DFT results

At the r2SCAN ΔSCF on HSE06 geometries level, an Al atom (bonded to 4 O at 1.79 to 1.84 Å; 2.2 Å from the defect's centre; 4.6 Å into the amorphous Al2O3 from the interface) at an O vacancy (charge +2; 4.5 Å into the amorphous Al2O3 from the interface) in a stack of Al2O3/In0.5Ga0.5As(001) stack (cation-terminated substrate) (remark: atoms' shifts narrowly missed their lab check; one small model of the interface; the alloy is an ordered stand-in; the frozen core made Al's shifts 12% off in test molecules) shows an Al 2p CLS vs. mean BE inside defect-free a-Al2O3 of 1.44 eV. At the HSE06 ΔSCF on r2SCAN geometries level, N on O's site next to a vacancy of O in α-Al2O3 (R-3c) (charge -1, atom: Al with 4 O at 1.86 to 2.02 Å and 1 N at 1.88 Å, 1.9 Å from the defect) (remark: such values missed their lab check, which had only other elements) shows an Al 2p core-level shift relative to the perfect crystal of -1.26 eV. At the PBEsol ΔSCF on HSE06+D3(BJ) geometries level, an Al atom (bonded to 5 O at 1.77 to 2.01 Å; 4.8 Å into the amorphous Al2O3 from the interface) in a stack of non-crystalline Al2O3 on top of a single MoS2 monolayer (remark: atoms' shifts narrowly missed their lab check; one small model of the interface; the frozen core made Al's shifts 12% off in test molecules) shows an Al 2p chemical shift from the average binding energy in the bulk-like region of the amorphous Al2O3 of 0.23 eV, an Al 2p binding energy shift without final-state screening, measured from the average line inside the amorphous Al2O3 of 0.27 eV and a final-state contribution to the Al 2p core-level shift relative to the mean line inside the amorphous Al2O3 of -0.04 eV. At the PBEsol ΔSCF on HSE06 geometries level, an Al atom (bonded to 5 O at 1.76 to 2.09 Å; 0.3 Å into the amorphous In3GaZn2O8 from the interface) in a stack of a-Al2O3 on a-In3GaZn2O8 (remark: atoms' shifts narrowly missed their lab check; one small model of the interface; the frozen core made Al's shifts 12% off in test molecules; includes this model's interface dipole) shows an Al 2p chemical shift from the average binding energy in the bulk-like region of the amorphous Al2O3 of -0.40 eV, an Al 2p binding energy shift without final-state screening, measured from the average line inside the amorphous Al2O3 of -0.20 eV and a final-state contribution to the Al 2p core-level shift relative to the mean line inside the amorphous Al2O3 of -0.20 eV. According to r2SCAN ΔSCF, a vacant arsenic site paired with a vacant aluminum site (Va(As)–Va(Al)) in B3 AlAs (charge -2, atom: Al with 4 As at 2.40 to 2.50 Å, 3.9 Å from the defect) (remark: such values missed their lab check, which had only other elements) has an Al 2p core-level shift relative to the perfect crystal of -0.84 eV, an initial-state component of the aluminum 2p XPS chemical shift, referenced to the defect-free host of -0.82 eV and a final-state relaxation contribution to the Al 2p BE shift from the perfect-lattice value of -0.02 eV. At the HSE06 ΔSCF on r2SCAN geometries level, Al on Ge's site next to interstitial H in diamond-cubic Ge (Fd-3m) (at the measured lattice, charge 0, atom: Al with 1 H at 1.69 Å and 3 Ge at 2.41 to 2.43 Å, part of the defect) (remark: such values missed their lab check, which had only other elements; one k-point can split like atoms by about 0.3 eV) shows an Al 2p XPS chemical shift vs. Al on the Ge site (q = -1) of 0.80 eV. At the HSE06 ΔSCF on r2SCAN geometries level, a native nitrogen interstitial paired with a germanium dopant on an aluminum site (N(i)–Ge(Al)) in w-AlN (charge -2, atom: Al with 5 N at 1.85 to 2.03 Å, 2.0 Å from the defect) (remark: such values missed their lab check, which had only other elements) shows an Al 2p core-level shift relative to the perfect crystal of -1.38 eV. At the LAK ΔSCF on r2SCAN geometries level, an Al atom (bonded to 4 O at 1.72 to 1.92 Å; 2.7 Å from the defect's centre; 5.3 Å into the amorphous Al2O3 from the electrode's outer plane) at an O vacancy (3.8 Å into the amorphous Al2O3 from the electrode's outer plane) in a stack of TiN(001)–amorphous Al2O3–TiN(001) junction with O added at an areal density of 5.2 nm⁻² (remark: atoms' shifts narrowly missed their lab check; one small model of the interface; the stack has a lower, rebuilt form; the frozen core made Al's shifts 12% off in test molecules) shows an Al 2p CLS vs. the same atom with the defect absent of 0.62 eV. At the HSE06 ΔSCF level, an Al atom (bonded to 4 O at 1.81 to 2.23 Å; 1.6 Å from the defect's centre; 3.7 Å into the amorphous Al2O3 from the interface) at an O vacancy (charge 0; 5.2 Å into the amorphous Al2O3 from the interface) in a stack of amorphous Al2O3 on amorphous InGa3Zn2O8 (remark: atoms' shifts narrowly missed their lab check; one small model of the interface; the frozen core made Al's shifts 12% off in test molecules) shows an Al 2p CLS vs. mean BE inside defect-free a-Al2O3 of -0.81 eV. At the HSE06 ΔSCF level, an Al atom (bonded to 1 H at 1.77 Å and 4 N at 1.92 to 2.00 Å; bonded to the added H; 4.2 Å into the Al0.25Ga0.75N from the interface at the Ga face (0001) of GaN) at interstitial H (charge -1; 4.8 Å into the Al0.25Ga0.75N from the interface at the Ga face (0001) of GaN) in a stack of coherently strained Al0.25Ga0.75N on GaN(0001) (remark: atoms' shifts narrowly missed their lab check; one small model of the interface; the alloy is an ordered stand-in; the frozen core made Al's shifts 12% off in test molecules) shows an Al 2p XPS peak shift towards higher binding energy from the mean peak position inside defect-free Al0.25Ga0.75N of -0.60 eV. According to r2SCAN ΔSCF on HSE06 geometries, an Al atom (bonded to 4 O at 1.73 to 1.84 Å; 3.1 Å from the defect's centre; 2.9 Å into the amorphous Al2O3 from the interface) at interstitial H (charge -1; 2.2 Å into the amorphous Al2O3 from the interface) in a stack of amorphous Al2O3 on amorphous SiO2 (remark: atoms' shifts narrowly missed their lab check; one small model of the interface; includes a wider rearrangement of the stack; the frozen core made Al's shifts 12% off in test molecules) has an Al 2p CLS vs. the same atom with the defect absent of 0.22 eV. According to PBEsol ΔSCF on HSE06 geometries, an Al atom (bonded to 5 O at 1.81 to 1.94 Å; 5.3 Å into the amorphous Al2O3 from the interface) in a stack of a-Al2O3/ZnO(11-20) heterostructure (remark: atoms' shifts narrowly missed their lab check; one small model of the interface; the frozen core made Al's shifts 12% off in test molecules) has an Al 2p chemical shift from the average binding energy in the bulk-like region of the amorphous Al2O3 of 0.00 eV, an Al 2p binding energy shift without final-state screening, measured from the average line inside the amorphous Al2O3 of 0.02 eV and a final-state contribution to the Al 2p core-level shift relative to the mean line inside the amorphous Al2O3 of -0.02 eV. According to HSE06 ΔSCF on r2SCAN geometries, an interstitial fluorine atom paired with an aluminum dopant on a gallium site (F(i)–Al(Ga)) in alpha-GaN (charge -1, atom: Al with 1 F at 1.81 Å and 4 N at 1.95 to 1.97 Å, part of the defect) (remark: such values missed their lab check, which had only other elements) has an Al 2p XPS chemical shift vs. Al on the Ga site (q = 0) of -0.27 eV. According to PBEsol ΔSCF on HSE06 geometries, an Al atom (bonded to 5 O at 1.78 to 2.00 Å; 3.6 Å into the amorphous Al2O3 from the interface at the N face (000-1) of GaN) in a stack of Al2O3 on GaN(0001) (remark: atoms' shifts narrowly missed their lab check; one small model of the interface; the glass has partly ordered; the frozen core made Al's shifts 12% off in test molecules) has an Al 2p chemical shift from the average binding energy in the bulk-like region of the amorphous Al2O3 of -0.21 eV, an Al 2p binding energy shift without final-state screening, measured from the average line inside the amorphous Al2O3 of -0.19 eV and a final-state contribution to the Al 2p core-level shift relative to the mean line inside the amorphous Al2O3 of -0.02 eV. At the HSE06 ΔSCF level, an Al atom (bonded to 5 O at 1.75 to 1.96 Å; 5.5 Å into the amorphous Al2O3 from the interface) in a stack of Al2O3 on the Ga-terminated GaAs(001) surface (remark: atoms' shifts narrowly missed their lab check; one small model of the interface; the frozen core made Al's shifts 12% off in test molecules) shows an Al 2p chemical shift from the average binding energy in the bulk-like region of the amorphous Al2O3 of -0.50 eV. At the r2SCAN ΔSCF on HSE06 geometries level, an Al atom (bonded to 3 N at 1.81 to 1.82 Å; 2.4 Å from the defect's centre; 5.9 Å into the Al0.25Ga0.75N from the interface at the Ga face (0001) of Al0.25Ga0.75N) at an N vacancy (charge +3; 6.1 Å into the Al0.25Ga0.75N from the interface at the N face (000-1) of Al0.25Ga0.75N) in a stack of Al2O3-covered Al0.25Ga0.75N(0001) (remark: atoms' shifts narrowly missed their lab check; one small model of the interface; the glass has partly ordered; the frozen core made Al's shifts 12% off in test molecules) shows an Al 2p CLS vs. the same atom with the defect absent of 1.81 eV.